Simulation summary

## tetragonal Pd$_4$Bi [I4/m]
DFT (r2SCAN) results
mean atomic volume: 16.7 Å3/atom

## trigonal TlCu$_3$O$_2$ [P-3m1]
r2SCAN+rVV10 results
density: 7.79 g/cc
crystal binding energy relative to isolated atoms: 3.91 eV/atom

## tetragonal ThRuTe [P4/nmm]
r2SCAN+rVV10 results
formation energy: -0.59 eV/atom

## tetragonal BiThO [P4/nmm], spin polarization neglected
DFT (r2SCAN) results
mean atomic volume: 22.6 Å3/atom

## (1 0 3) tetragonal Pt$_2$Zn surface [I4/mmm]
DFT (PBE) results
work function: 5.23 eV

## NaNi2Si2 [I4/mmm]
DFT (r2SCAN) results
density: 4.50 g/cc
ΔE vs. competing phases: 80 meV per atom
crystal binding energy relative to isolated atoms: 4.24 eV/atom
DOS at the Fermi level: 0.50 per eV per atom

## monoclinic Cs$_6$LaSc(AsO$_4$)$_4$ [C2/m]
PBE0 results
calculated direct gap E$_g$^dir: 6.49 eV
density: 4.79 g/cc

## SnSe (dopant: Na, doping density: 10^18.83/cm³, growth: 495 °C at anion share 0.7)
VASP (PBEsol with hybrid band edges) results
common logarithm of the number of holes per cubic centimeter: 18.89
log10 of the compensating charge density in cm⁻³: 14.28
log₁₀(solubility/cm⁻³): 19.90
supersaturation (μ − μ$_{sat}$): -0.335 eV

## Al incorporated in Si(001) at ε = +3.5% under Sb exposure with Δμ(Sb) = −0.44 eV
Our DFT code (LDA) results
surface free energy: 0.865 J/m²
clearing threshold in Δμ: -0.960 eV
average surface stress: 0.400 N/m
distance from a phase boundary: 0.47 eV
segregation energy ΔE$_{seg}$: -0.551 eV

## rhombohedral MgCN$_2$ [R-3m]
DFT (r2SCAN) results
mean atomic volume: 10.8 Å3/atom

## Pt3Sn/Pt(111) at −1% strain, 150 °C
RPBE energies in a Boltzmann average over cells with 0 to 3 CO results
adsorbed CO coverage: 0.14 ML

## cubic TaIrSn [F-43m]
DFT (r2SCAN) results
mean atomic volume: 19.8 Å3/atom

## tetragonal SnCl$_2$F$_2$ [I4/mmm]
r2SCAN+rVV10 results
density: 3.20 g/cc
crystal binding energy relative to isolated atoms: 3.53 eV/atom

## (10-12) hexagonal Mo$_5$N$_6$ surface [P6$_3$/mcm]
DFT (r2SCAN) results
surface energy: 2.59 J/m²

## monoclinic Tl$_8$Sm$_7$InSe$_{16}$ [P2/m], spin polarization neglected
r2SCAN+rVV10 results
formation energy: -1.46 eV/atom

## orthorhombic BaTaAsO$_5$ [Pnma]
DFT (r2SCAN) results
formation energy: -2.65 eV/atom

## (10-10) MgZn2-type KAg$_2$ surface
DFT (r2SCAN) results
surface energy: 0.32 J/m²

## Os$_3$Au layer on the (0001) face of osmium held at 400 °C and 10000 Pa
Our DFT code (PBE) results
remark: counted from water less hydrogen
energy of adsorbed oxygen: -0.34 eV

## (1 1 2) triclinic MgMoO$_3$ surface [P-1]
DFT (r2SCAN) results
surface energy: 1.21 J/m²

## (10-14) trigonal Ga$_5$Al(BO$_3$)$_6$ surface [P-3]
DFT (r2SCAN) results
surface energy: 0.90 J/m²

## zinc-blende BePo [F-43m]
hybrid DFT (HSE06) results
magnetic moment per atom: 0.00 μ_B/atom

## (1 1 0) B2 PdCu surface
DFT (PBE) results
surface energy: 1.41 J/m²

## hexagonal Mg$_2$Zr [P6$_3$/mmc], point defect $\mathrm{H_{i}}$
DFT (r2SCAN) results
binding energy (BE) of one additional H atom: 0.65 eV
ΔV$_{rel}$(H_i): 1.2 Å^3
change in total cell magnetisation on addition of one hydrogen atom: -0.89 μB

## tetragonal La$_2$O$_2$Te [I4/mmm], point defect $\mathrm{Sr_{La}}$
a hydrogen-like model (on r2SCAN's band mass) results
acceptor ionization energy ΔE$_A$ from the valence band edge: 0.02 eV
min(E$_T$ − E$_V$, E$_C$ − E$_T$) for the deepest defect level: 0.02 eV

## monoclinic CsBaScGe$_2$O$_7$ [P2$_1$/m]
DFT (r2SCAN) results
magnetic moment per atom: 0.00 μ_B/atom

## BiSbBr6 [R3]
optB86b-vdW results
formation energy: -0.66 eV/atom

## NV defect in the −1 charge state with Ge in the cap position in zinc-blende SiC (1.3% ¹³C, 4.7% ²⁹Si)
Our DFT code (PBE, 216 sites) and PyCCE results
number of nuclear memory qubits per defect: 0.707
T$_2$,Ramsey: 0.565 µs
Hahn-echo coherence time T$_2$: 1.36 ms

## orthorhombic ScF$_3$ [Pnma]
DD-r2SCANH results
DD-r2SCANH minimum direct gap minus fundamental gap: 0.05 eV

## CsK5(IO3)6 [P1], no spin
DFT (r2SCAN) results
mean atomic volume: 18.2 Å3/atom

## hexagonal CaTe [P6$_3$/mmc]
r2SCAN+rVV10 results
magnetic moment per atom: 0.00 μ_B/atom

## BeSiN2 [Pna21]
DFT (r2SCAN) results
magnetic moment per atom: 0.00 μ_B/atom

## cubic Ba$_3$Ir$_4$Sn$_4$ [I-43m]
r2SCAN+rVV10 results
mean atomic volume: 25.1 Å3/atom